Computed values

gaseous TeH(vinyl), name: hydrido(vinyl)tellurium by ωB97M-V//ωB97X-D3(BJ) (remark: not checked against measurements; the ion is at best metastable) => adiabatic electron affinity -0.32 eV, anion vertical detachment energy 1.14 eV
gaseous Mo(O2CH)2, name: bis(formato)molybdenum by PBE0-D3(BJ)//ωB97X-D3(BJ) (remark: not checked against measurements; a ground state's spin is unsure) => adiabatic electron affinity (the anion is rearranged) 0.73 eV, anion vertical detachment energy (the anion is rearranged) 2.76 eV
gaseous Se(vinyl)2, name: divinylselenium by PBE0-D3(BJ)//ωB97X-D3(BJ) (remark: not checked against measurements; the ion is at best metastable) => adiabatic electron affinity -0.63 eV, anion vertical detachment energy 1.07 eV
gaseous Co(allyl), name: (allyl)cobalt by PBE0-D3(BJ)//ωB97X-D3(BJ) (remark: not checked against measurements; a ground state's spin is unsure) => adiabatic electron affinity 0.78 eV, anion vertical detachment energy 0.89 eV
gaseous SnF3(NMe3), name: trifluoro(trimethylamine)tin by ωB97M-V//ωB97X-D3(BJ) (remark: not checked against measurements) => adiabatic electron affinity (the anion is in loosely held pieces) 3.21 eV
gaseous Hf(vinyl)(OMe)2, name: dimethoxo(vinyl)hafnium by ωB97M-V//ωB97X-D3(BJ) (remark: not checked against measurements) => adiabatic electron affinity 0.26 eV
gaseous FeCp2, name: bis(cyclopentadienyl)iron by r2SCAN-D4//ωB97X-D3(BJ) (remark: not checked against measurements; the ion is at best metastable) => adiabatic electron affinity -0.50 eV, anion vertical detachment energy 0.78 eV
gaseous SiF3(OPh), name: trifluoro(phenoxy)silane by PBE0-D3(BJ)//ωB97X-D3(BJ) (remark: not checked against measurements; the ion is at best metastable) => adiabatic electron affinity -0.17 eV, anion vertical detachment energy 2.41 eV
gaseous Al(OH)3, name: trihydroxoaluminium by r2SCAN-D4//ωB97X-D3(BJ) (remark: not checked against measurements; the ion is at best metastable) => adiabatic electron affinity 0.16 eV, anion vertical detachment energy 1.01 eV
gaseous C2H3Cl, name: chloroethylene by PBE0-D3(BJ)//ωB97X-D3(BJ) (remark: not checked against measurements; the ion is at best metastable) => adiabatic electron affinity (the anion is in loosely held pieces) -0.13 eV
gaseous WO(OH), name: hydroxooxotungsten by CCSD(T)//ωB97X-D3(BJ) (remark: not checked against measurements; a ground state's spin is unsure) => adiabatic electron affinity 1.48 eV, anion vertical detachment energy 1.53 eV
gaseous Rh(OMe), name: methoxorhodium by CCSD(T)//ωB97X-D3(BJ) (remark: not checked against measurements; a ground state's spin is unsure) => adiabatic electron affinity 1.12 eV
gaseous FeH(CO)3, name: tricarbonylhydridoiron by PBE0-D3(BJ)//ωB97X-D3(BJ) (remark: not checked against measurements; the double hybrid and the other functionals disagree; a ground state's spin is unsure) => adiabatic electron affinity 1.70 eV
gaseous CH3CHNNNCH(CH3)2 by ωB97M-V//ωB97X-D3(BJ) (remark: not checked against measurements) => adiabatic electron affinity 0.13 eV
gaseous AlMe2(OAc), name: (acetato)dimethylaluminium by B2GP-PLYP-D3(BJ)//ωB97X-D3(BJ) (remark: not checked against measurements; the ion is at best metastable) => adiabatic electron affinity -0.29 eV, anion vertical detachment energy 1.19 eV
gaseous nacnac, name: the neutral radical of the N,N'-dimethyl-2,4-pentanediiminato ligand by r2SCAN-D4//ωB97X-D3(BJ) (remark: this method's mean absolute error is over its lab check's limit) => adiabatic electron affinity 1.66 eV
gaseous Si2, name: disilicon by PBE0-D3(BJ)//ωB97X-D3(BJ) (remark: this method's mean absolute error is over its lab check's limit) => adiabatic electron affinity 1.99 eV
gaseous SiF3(NEt2), name: (diethylamino)trifluorosilane by B2GP-PLYP-D3(BJ)//ωB97X-D3(BJ) (remark: not checked against measurements; the ion is at best metastable; a dipole-bound anion wouldn't show in this basis) => adiabatic electron affinity -0.88 eV
gaseous BCl(NH3), name: amminechloroboron by ωB97M-V//ωB97X-D3(BJ) (remark: not checked against measurements; the ion is at best metastable; a dipole-bound anion wouldn't show in this basis) => adiabatic electron affinity (the anion is in loosely held pieces) -0.11 eV
gaseous GaMe2Et, name: ethyldimethylgallium by B2GP-PLYP-D3(BJ)//ωB97X-D3(BJ) (remark: not checked against measurements; the ion is at best metastable) => adiabatic electron affinity -0.16 eV, anion vertical detachment energy 0.61 eV
gaseous HfI, name: hafnium monoiodide by PBE0-D3(BJ)//ωB97X-D3(BJ) (remark: not checked against measurements) => adiabatic electron affinity 0.93 eV
gaseous CH3CHNCHNHCH(CH3)2 by ωB97M-V//ωB97X-D3(BJ) (remark: not checked against measurements; the ion is at best metastable) => adiabatic electron affinity -0.04 eV
gaseous Hf(tBu)(OMe)2, name: (tert-butyl)dimethoxohafnium by ωB97M-V//ωB97X-D3(BJ) (remark: not checked against measurements) => adiabatic electron affinity 0.37 eV
gaseous FeEt(CO), name: carbonyl(ethyl)iron by ωB97M-V//ωB97X-D3(BJ) (remark: not checked against measurements; spin-contaminated) => adiabatic electron affinity 0.91 eV